First-principles data

Crystal, Case, Functional, Remark, Result
vacuum-separated Hf0.5Zr0.5O2 (001) slab containing 6 cation planes and constructed from the tetragonal structure (space group P42/nmc), "top and bottom each with 1 NH instead of O per 26 Å² cell, alternating atomic layers of Hf and Zr, (hkl) in the 3.6 × 3.6 × 5.2 Å setting", HSE06 on r2SCAN+rVV10 geometries, not checked against measurements; sensitive to the arrangement of H; the k-mesh can miss a band edge, "ionisation energy I (mean of top and bottom faces) 6.33 eV; depth of the conduction band minimum below the vacuum level, averaged over both faces 2.21 eV; calculated energy band gap (counting any surface states) 4.13 eV"
"slab model of the orthorhombic Pca21 HfO2 (101) surface (free-standing, 7 cation layers)", "bulk P ∥ c, clean slab", r2SCAN+rVV10, not checked against measurements; it may have no barrier to the lower form; only metastable; the k-mesh can miss a band edge, ionisation energy of the positively polarised face 4.44 eV; IE of the P⁻ face 6.74 eV; E_ea (positively polarised face) 1.89 eV; E_ea (negatively polarised face) 4.20 eV; calculated energy band gap (counting any surface states) 2.54 eV
"slab model of the orthorhombic Pca21 ZrO2 (111) surface (free-standing, 4 cation layers)", "bulk P ∥ c, clean slab", HSE06 on r2SCAN+rVV10 geometries, not checked against measurements; the k-mesh can miss a band edge, ionisation energy of the positively polarised face 6.70 eV; IE of the P⁻ face 7.87 eV; E_ea (positively polarised face) 2.43 eV; E_ea (negatively polarised face) 3.60 eV; calculated energy band gap (counting any surface states) 4.27 eV